cubic ZrCu$_2$Zn intermetallic (space group Fm$\bar{3}$m, #225), (110) face | r2SCAN+rVV10 | surface energy: 2.1 J/m2
monoclinic platinum silver germanide (Pt$_{23}$Ag$_8$Ge$_5$) (space group C2, #5) | r2SCAN+rVV10 | volume: 15 Å³/atom
WSe$_2$ with 10^19.85 tantalum dopant atoms per cubic centimetre, synthesized at 600 °C with the anion share set to 0.15 | r2SCAN | log10 of the holes per cm³: 19.85 | supersaturation: -0.293 eV
tetragonal ThRu$_2$GeP (space group I4mm, #107), (001) face | RPBE | adsorption energy of N by RPBE: -0.84 eV
K3LuI6 (space group R-3) | r2SCAN+rVV10 | volume: 45 Å³/atom
SnGeO2 (space group Pc) | vdW-DF3-opt2 | theoretical band gap: 1.7 eV
monoclinic NbSe$_2$Cl$_2$ (space group C2/m, #12) | HSE | theoretical least direct gap: 1.59 eV
tetragonal La$_2$MgNi$_2$ intermetallic (space group P4/mbm, #127), (110) face, no spin | r²SCAN | work function: 3.0 eV
TlCuHfSe3 (space group Cmcm) | HSE | theoretical least direct gap: 1.27 eV
cubic LuIr$_3$ intermetallic (space group Pm$\bar{3}$m, #221), (111) face | GGA-PBE | work function: 4.1 eV
rhombohedral La$_3$Ni$_4$ intermetallic (space group R$\bar{3}$m, #166) | r²SCAN | formation energy: -0.3 eV/atom
tetragonal thorium ruthenium silicide (ThRu$_2$Si$_2$) (space group I4/mmm, #139) | r²SCAN | formation energy: -1.0 eV/atom
SrCa3O4 (space group C2/m) | DD-r2SCANH with spin-orbit coupling | excess of the least direct gap over the band gap by DD-r2SCANH: 0.30 eV
NpCu4Si2 (space group Cmmm) | r²SCAN | magnetic moment: 0.0 μB/atom
Mg3Pd5 (space group Pbam), (031) surface | r²SCAN | surface energy: 1.4 J/m2
tetragonal Lu$_4$Pd$_3$ intermetallic (space group I4/mmm, #139) | a learned potential, harmonic, on a structure that the potential relaxed and DFT didn't | lowest optical phonon at Γ (negative if imaginary) by a learned potential: 47 cm⁻¹ | highest phonon at Γ without the LO shift by a learned potential: 136 cm⁻¹ | lowest phonon among the waves that double the cell (negative if imaginary) by a learned potential: 24 cm⁻¹ | most imaginary phonon (negative, or 0 if there is none) by a learned potential: 0 cm⁻¹ | top of the phonon spectrum by a learned potential: 139 cm⁻¹ | mean phonon frequency by a learned potential: 89 cm⁻¹
orthorhombic BaTaAsO$_5$ (space group Pnma, #62) | r²SCAN | magnetic moment: 0.0 μB/atom
monoclinic KBaScGe$_2$O$_7$ (space group Cc, #9) | GGA-PBEsol | formation energy: -2.4 eV/atom
antiperovskite Ca$_3$SnO | HSE | theoretical least direct gap: 0.35 eV
rhombohedral Rh$_2$PdPt intermetallic (space group R3m, #160) | r²SCAN | formation energy: 0.0 eV/atom
hexagonal BaAs$_4$O$_6$Te (space group P6/mmm, #191) | r2SCAN+rVV10 | magnetic moment: 0.0 μB/atom
chalcopyrite CuAlS$_2$ (space group I$\bar{4}$2d, #122), (101) face, against: water | HSE06, with the vacuum from r2SCAN+rVV10 | ionisation energy by HSE06: 6.29 eV | electron affinity by HSE06: 3.15 eV
lithium-doped ZnO with a dopant concentration of 10^15.4 cm⁻³, grown at 600 °C with anion share 1 and a hydrogen partial pressure of 10^0 bar | r2SCAN (remark: hydrogen from H2 or its compound with the anion, whichever gives it the lower chemical potential) | Fermi level at 300 K: 0.276 eV | log10 of the solubility per cm³: 20.33 | supersaturation: -1.36 eV
CoBe3Al2 (space group P4332) | r²SCAN | volume: 10 Å³/atom